At the r2SCAN+D4 level, a neutral magnesium monovacancy (next to 3 S and 1 Se) in Zn$_3$Mg$_2$S$_4$Se (Cm) (pure-element reservoirs, 30-atom supercell) (remark: doubtful: it includes the strain energy of another functional's geometry) shows an energy of formation of 6.16 eV. At the DFT-LDA level, GeSi$_4$C (Cm) shows a calculated E$_g$ of 0.00 eV. At the r2SCAN meta-GGA level, a (100)-oriented film of AlKF$_4$ (roughly 7 angstroms thick, using the ordered phase's crystallographic axes) shows a CBM depth below vacuum of 2.03 eV. At the revPBE level, Ti$_2$HfN$_3$ (I4/mmm) shows a N(E) within ~0.4 eV of E$_F$ of 0.383 states/eV per atom. According to PET-OMAD-S (machine-learned potential), AgCd (Pm-3m) has a ΔH$_f$ of -0.07 eV atom⁻¹. When it is measured, the formation enthalpy is -10.9 kJ/mol (298 K). At the LAK level, a neutral tantalum monovacancy (next to 6 P) in Nb$_2$Ta$_2$AsP$_3$ (Cm) (pure-element reservoirs, 24-atom supercell) (remark: doubtful: it includes the strain energy of another functional's geometry) shows an energy of formation of 4.20 eV. According to DFT (PBE), a palladium dopant on a platinum site (site 2 of 3) in Al$_6$NiPt$_3$ (P3m1) (site fraction 1/9) (remark: doubtful: it includes the strain energy of another functional's geometry) has a substitution energy of 0.59 eV. According to DFT (PBEsol), the (110) surface of IrCoAl2 (P4/mmm) (6.2 Å film) has a WF of 5.00 eV. At the PET-OMat-S (machine-learned potential) level, a neutral Ga interstitial in GaAlP2 (R3m) (28-atom cell, from the pure elements) shows an energy of formation of 3.09 eV. According to RPBE, a (100) slab of CoRuV$_2$Si$_2$ (Pmn2$_1$) (7.4 Å thick layer) has a WF of 4.31 eV. At the DFT (PBEsol) level, a (10$\bar{1}$0) slab of hexagonal close-packed Al (14.8 Å thick layer) shows a mean nearest-neighbour distance of 2.829 angstrom, a film thickness t from the outermost nuclear positions of 13.09 angstrom and a minimum nearest-neighbour distance of 2.811 angstrom. According to WC, a (100) slab of B19 PtMo (9.0 Å thick layer) (remark: doubtful: it includes the strain energy of another functional's geometry) has a surface energy of 2.59 J m-2. According to DFT (PBE), a (100)-oriented film of Al$_6$Co (around 9 Å thick, {310} surface in the parent cubic setting, substitutional Cu on the outermost Al sites) has a N(E) within ~0.2 eV of E$_F$ of 0.389 states/eV per atom. At the DFT-LDA level, a (100)-oriented film of NiGe (approximately 8 Å thick, with Si on the outermost Ge sites) shows a mean nearest-neighbour distance of 2.281 angstrom, a z$_{max}$ − z$_{min}$ of the atomic positions of 6.697 angstrom and a substituent–host NN distance in the slab of 2.258 angstrom. At the PBE+D3(BJ) level, PdTa2S5Se (Cm) shows a V/N of 19.1 Å³/atom. At the PET-MAD-S 1.6 (machine-learned potential) level, a (11$\bar{2}$0) slab of 9R-ZnS (7.6 Å thick layer) shows a surface energy of 0.51 J m-2. According to DFT (PBE), a (111) film of Co (about 8 Å thick, with Pt for the outermost Co) has a N(E) within ~0.2 eV of E$_F$ of 0.898 states/eV per atom, a spin polarisation in the vicinity of the Fermi level of -54.33 % and a highest spin magnetic moment among all atomic sites of 1.783 Bohr magnetons. According to DFT (PBEsol), GaInMn$_6$C$_2$ (Fm$\bar{3}$m) has a cell length a of 7.621 angstrom. At the DFT-LDA level, a (100) slab of SnCuAg$_2$ (Pmn2$_1$) (6.9 Å thick layer) (remark: doubtful: it includes the strain energy of another functional's geometry) shows a surface energy of 0.98 J m-2. At the r2SCAN meta-GGA level, a lead dopant on a hafnium site in TiHfN (Cmmm) (25% Pb doping) shows a cell length a of 6.920 angstrom, a b of 7.920 angstrom, a unit cell dimension c of 3.124 angstrom, a mean distance between the dopant and its 3 nearest neighbours of 2.546 angstrom and a relative change in volume per atom of 3.129 %. At the DFT (PBEsol) level, a (110) slab of rock salt HfN (Fm$\bar{3}$m) (6.4 Å thick layer) shows a WF of 3.49 eV. In experiments on HfN (Fm-3m), the work function is 3.7 eV. At the DFT-LDA level, V$_2$CN (P4/mmm) shows a V/N of 8.4 Å³/atom. According to DFT (PBE), a (001) slab of GeSiO$_4$ (C2) (19.0 Å thick layer) has a CBM depth below vacuum of 5.41 eV. According to DFT (PBEsol), a (010) slab of TaTi (Cmmm) (18.6 Å thick layer) has a WF of 4.12 eV. According to optB86b-vdW, a (010) slab of MnP-type PdGe (Pnma) (3.5 Å thick layer) has a WF of 4.90 eV. According to DFT (PBE), PbSnSTe (Cm) has a cell length a of 7.686 angstrom, a b of 4.368 angstrom, a unit cell dimension c of 7.580 angstrom, a density of 6.733 g/cm3, a mean nearest-neighbour distance of 2.928 angstrom and a cell angle beta (conventional cell) of 109.8 deg. At the DFT-LDA level, a cadmium dopant on an aluminum site in theta-CuAl$_2$ (I4/mcm) (site fraction 1/16) shows a N(E) within ~0.4 eV of E$_F$ of 0.362 states/eV per atom. At the DFT (PBE) level, the (100) surface of rutile VO2 (P42/mnm) (11.5 Å film) shows a mean nearest-neighbour distance of 1.854 angstrom, a film thickness t from the outermost nuclear positions of 11.12 angstrom and a minimum nearest-neighbour distance of 1.747 angstrom. According to r2SCAN+rVV10, Mo$_3$TiS$_4$Se$_4$ (Pmm2) has a cell length a of 3.263 angstrom, a b of 12.67 angstrom and a unit cell dimension c of 5.686 angstrom. According to DFT (PBEsol), a (10$\bar{1}$0) slab of Hf$_3$CN$_2$ (P$\bar{3}$m1) (11.2 Å thick layer) has a N(E) within ~0.2 eV of E$_F$ of 0.235 states/eV per atom. According to DFT (PBEsol), CdPbTe$_2$O$_6$ (Pm) has an average distance between Te and its 3 nearest neighbours of 1.951 angstrom. At the DFT (PBE) level, Tl$_4$Br$_3$Cl (Pm$\bar{3}$m) (remark: doubtful: it includes the strain energy of another functional's geometry) shows a ΔH$_f$ of -0.95 eV atom⁻¹.